Computed values

InPt2Hf2 (P4/mbm) by r2SCAN => states at the Fermi level per eV per atom of its element (Hf 5d) 0.53, states at the Fermi level per eV per atom of its element (Pt 5d) 0.16, states at the Fermi level per eV per atom of its element (In 5s) 0.026, states at the Fermi level per eV per atom of its element (In 5p) 0.24
Al2Cu2Ca (I4/mmm) by r2SCAN => states at the Fermi level per eV per atom of its element (Ca 3d) 0.50, states at the Fermi level per eV per atom of its element (Cu 3d) 0.13, states at the Fermi level per eV per atom of its element (Al 3p) 0.56
Zn3Ba4 (R-3m) by r2SCAN => states at the Fermi level per eV per atom of its element (Ba 5d) 1.16, states at the Fermi level per eV per atom of its element (Zn 3d) 0.006
Ga4BaGe3 (P4/mmm) by r2SCAN => states at the Fermi level per eV per atom of its element (Ba 5d) 0.25, states at the Fermi level per eV per atom of its element (Ga 4s) 0.081, states at the Fermi level per eV per atom of its element (Ga 4p) 0.22, states at the Fermi level per eV per atom of its element (Ge 4s) 0.081, states at the Fermi level per eV per atom of its element (Ge 4p) 0.15
ordered YAs0.75P0.25 (Cmmm) by r2SCAN => states at the Fermi level per eV per atom of its element (Y 4d) 0.075, states at the Fermi level per eV per atom of its element (As 4s) 0.00, states at the Fermi level per eV per atom of its element (As 4p) 0.074, states at the Fermi level per eV per atom of its element (P 3p) 0.063
Ti8C4Bi (C2/m) by r2SCAN => states at the Fermi level per eV per atom of its element (Ti 3d) 0.73, states at the Fermi level per eV per atom of its element (C 2p) 0.049, states at the Fermi level per eV per atom of its element (Bi 6s) 0.022, states at the Fermi level per eV per atom of its element (Bi 6p) 0.11
ScY2CaAs4 (P2/m) by r2SCAN => states at the Fermi level per eV per atom of its element (Ca 3d) 0.21, states at the Fermi level per eV per atom of its element (Y 4d) 0.16, states at the Fermi level per eV per atom of its element (Sc 3d) 0.17, states at the Fermi level per eV per atom of its element (As 4s) 0.003, states at the Fermi level per eV per atom of its element (As 4p) 0.50
Zr3ScC4 (P2/c) by r2SCAN => states at the Fermi level per eV per atom of its element (Sc 3d) 0.21, states at the Fermi level per eV per atom of its element (Zr 4d) 0.16, states at the Fermi level per eV per atom of its element (C 2p) 0.39
Al3AuCo2Zr3 (P-62m) by r2SCAN => states at the Fermi level per eV per atom of its element (Zr 4d) 0.29, states at the Fermi level per eV per atom of its element (Co 3d) 0.19, states at the Fermi level per eV per atom of its element (Au 5d) 0.033, states at the Fermi level per eV per atom of its element (Al 3p) 0.10
Al3TiN4 (Pm-3m) by r2SCAN => states at the Fermi level per eV per atom of its element (Al 3p) 0.002, states at the Fermi level per eV per atom of its element (Ti 3d) 1.10, states at the Fermi level per eV per atom of its element (N 2p) 0.031
AuPdBa (P-6m2) by r2SCAN => states at the Fermi level per eV per atom of its element (Ba 5d) 0.32, states at the Fermi level per eV per atom of its element (Pd 4d) 0.23, states at the Fermi level per eV per atom of its element (Au 5d) 0.095
Zn4CuHf5 (P4/mmm) by r2SCAN => states at the Fermi level per eV per atom of its element (Hf 5d) 0.82, states at the Fermi level per eV per atom of its element (Cu 3d) 0.32, states at the Fermi level per eV per atom of its element (Zn 3d) 0.011
cubic WNaO3 by r2SCAN+U => states at the Fermi level per eV per atom of its element (W 5d) 0.64, states at the Fermi level per eV per atom of its element (O 2p) 0.065
PtVTa2 (Ama2) by r2SCAN => states at the Fermi level per eV per atom of its element (Ta 5d) 0.68, states at the Fermi level per eV per atom of its element (V 3d) 1.23, states at the Fermi level per eV per atom of its element (Pt 5d) 0.34
Au4Pd7Hf (P-1) by r2SCAN => states at the Fermi level per eV per atom of its element (Hf 5d) 0.40, states at the Fermi level per eV per atom of its element (Pd 4d) 0.27, states at the Fermi level per eV per atom of its element (Au 5d) 0.11
Pd3MgP (P2_1/c) by r2SCAN => states at the Fermi level per eV per atom of its element (Pd 4d) 0.33, states at the Fermi level per eV per atom of its element (P 3p) 0.66